| Crystal | Case | Functional | Remark | C_Q(¹⁷O) [MHz] | Electric field gradient asymmetry parameter |
|---|---|---|---|---|---|
| amorphous 3:2:1 indium-gallium-zinc oxide | O atom (bonded to 1 In, 1 Ga and 1 Zn; 2.40 Å from the defect) at interstitial H (charge +1; as a hydroxyl; nearest metals Ga at 2.4 Å, Zn at 2.5 Å, Ga at 3.1 Å, In at 3.2 Å and Zn at 3.7 Å) | r2SCAN | such values missed their lab check; a learned potential made the glass | 3.15 | 0.76 |